Computed values

Crystal; Functional; Remark; Activation energy from the adsorbed reactant [eV]
BH2* dissociation to BH* + H* at the (0001) surface of ruthenium; r²SCAN+rVV10//rev-vdW-DF2; the same calculation in rev-vdW-DF2 missed its lab check; 0.23